Simulation summary

compound	symmetry	system	theory	result
AlGaIn₂O₆	R3	ε_biax = +1% in the (11-20) plane	PBEsol	strain energy 1.841 meV per atom; mean in-plane stress σ∥ (positive = tensile) 2.937 GPa
NiPtGeSi	Pm	+2.4% biaxial (001) strain at constant perpendicular cell length	PET-MAD-S 1.6 (machine-learned potential)	strain energy 17.08 meV per atom; mean in-plane stress σ∥ (positive = tensile) 7.609 GPa
CuRh2N2Cl2	R3m	+1.5% biaxial strain in the (11-20) plane	PET-OMAD-S (machine-learned potential)	strain energy 3.526 meV per atom; mean in-plane stress σ∥ (positive = tensile) 2.689 GPa
In₂SeS	-	free-standing 2D crystal, biaxial in-plane strain ε = -1.2%	LDA	strain energy 2.683 meV per atom; mean in-plane stress (σxx + σyy)/2 (negative in compression) -1.014 N/m
LiBiO₃ (lithium bismuthate)	R-3c	ε_biax = +1% in the (0001) plane	PBE	strain energy 1.288 meV per atom; mean in-plane stress σ∥ (positive = tensile) 1.857 GPa
Al₃PtRu₄Ti₂	R3m	-3% axial strain in the [0001] direction	PET-OMat-S (machine-learned potential)	strain energy 11.40 meV per atom; axial stress under uniaxial loading (tensile positive) -8.895 GPa
Al₄PAs₂Sb	R3m	under uniaxial strain of +1% in the [0001] direction, other dimensions fixed	PBEsol	strain energy 0.959 meV per atom; axial stress under uniaxial loading (tensile positive) 1.344 GPa
MgS (magnesium monosulfide)	P6₃mc	+2% biaxial (0001) strain at constant perpendicular cell length	PET-OMat-S (machine-learned potential)	strain energy 7.116 meV per atom; mean in-plane stress σ∥ (positive = tensile) 2.354 GPa
Ba3NAs	Pm-3m	+1% uniaxial strain along [111]	r²SCAN	strain energy 0.551 meV per atom; axial stress under uniaxial loading (tensile positive) 0.620 GPa
hexagonal Na3Sb	P63/mmc	+2% uniaxial strain along [1-100]	r²SCAN	strain energy 1.139 meV per atom; axial stress under uniaxial loading (tensile positive) 0.712 GPa
Ga3AlP4	Cm	-1.5% biaxial strain in the (001) plane	MACE-MPA-0 (machine-learned potential)	strain energy 4.431 meV per atom; mean in-plane stress σ∥ (positive = tensile) -2.273 GPa
alpha-quartz germanium(IV) oxide	P3₂21	ε_biax = +1% in the (10-10) plane	PBE	strain energy 0.565 meV per atom; mean in-plane stress σ∥ (positive = tensile) 0.855 GPa